Calculated properties

La2CrGa6 in Fm-3m, #225 was studied in DFT (r2SCAN), where its plasma frequency equals 2.24 eV, its Fermi velocity vF (rms) equals 3.16 ×10⁵ m/s and its resistivity–mean free path product (ρλ) equals 33.9 ×10⁻¹⁶ Ω m².

Within DFT (r2SCAN), MnNi12Si3 in P4/mmm, #123 is found to have a number of electrons in occupied 3d states per Mn atom of 5.7, a manganese 3d band centre (filled states only, Fermi level at zero) of -2.67 eV, a number of electrons in occupied 3d states per Ni atom of 8.8, a nickel 3d band centre (filled states only, Fermi level at zero) of -2.25 eV, a number of electrons in occupied 3p states per Si atom of 3.0 and a silicon 3p band centre (filled states only, Fermi level at zero) of -5.12 eV.

Within DFT (r2SCAN), SrMg10Pd2 in Fmmm is found to have a principal component of the electric field gradient at the strontium site of 1.93 ×10²¹ V/m², an EFG asymmetry parameter η at the Sr site of 0.25, an absolute value of eQV_zz/h at the strontium nucleus of 14.3 MHz, a frequency of the uppermost Sr NQR line of 2.37 MHz, a principal component of the electric field gradient at the palladium site of -8.21 ×10²¹ V/m² and an EFG asymmetry parameter η at the Pd site of 0.40.

Within DFT (r2SCAN), MgMnScS4 in C2/c, #15 is found to have a dE_g/dP of -30.4 meV/GPa, a computed hydrostatic deformation potential of the gap (dE_g/dlnV) of 2.18 eV, a computed direct-gap volume deformation potential aV of 2.00 eV, a slope of ln(magnetic moment) vs. ln(volume) of 0.35 and a bulk modulus under hydrostatic loading of 71.9 GPa.

Ba2CaAs2 in P21/c was studied in r²SCAN+rVV10, where its shear elastic modulus equals 13.5 GPa, its modulus of elasticity equals 35.8 GPa, its transverse contraction ratio equals 0.32, its crystal density equals 4.39 g cm⁻³, its bulk modulus under hydrostatic loading equals 33.3 GPa and its Ranganathan–Ostoja-Starzewski anisotropy index equals 0.57.

K4InCl5 in C2/m, #12 was studied in r²SCAN+rVV10, where its electron effective mass equals 1.90 m_0.

Ca2(BO3)(OH)·H2O in P1, #1 was studied in hybrid DFT (HSE06), where its computed VBM–CBM gap equals 6.0 eV.

Fe5Co in Cmmm, #65 was studied in r²SCAN + spin-orbit coupling, where its m_orb(Co) for M ∥ b equals 0.064 μ_B and its Co orbital moment for magnetization along the c axis equals 0.064 μ_B.

Within DFT (r2SCAN), CaScPd2Ga2 in P-3m1, #164 is found to have a bulk modulus of 77 GPa.

C5H6Cl2HgI2N2 in P-1 was studied in r²SCAN+rVV10, where its number of electrons in occupied 5d states per Hg atom equals 9.9, its occupied Hg 5d band centre relative to the VBM equals -6.01 eV, its number of electrons in occupied 2p states per C atom equals 2.7, its occupied C 2p band centre relative to the VBM equals -5.64 eV, its number of electrons in occupied 2p states per N atom equals 2.9 and its occupied N 2p band centre relative to the VBM equals -6.30 eV.

Within hybrid DFT (HSE06), Rb14Ba2O9 in P-3, #147 is found to have a computed minimum direct band gap of 2.62 eV and a computed band gap including spin-orbit coupling of 2.54 eV.

LaAg2In3 in Immm, #71 was studied in DFT (r2SCAN), where its number of electrons in occupied 5d states per La atom equals 2.3, its lanthanum 5d band centre (filled states only, Fermi level at zero) equals -2.19 eV, its number of electrons in occupied 4f states per La atom equals 0.2, its lanthanum 4f band centre (filled states only, Fermi level at zero) equals -1.38 eV, its number of electrons in occupied 4d states per Ag atom equals 9.7 and its silver 4d band centre (filled states only, Fermi level at zero) equals -5.18 eV.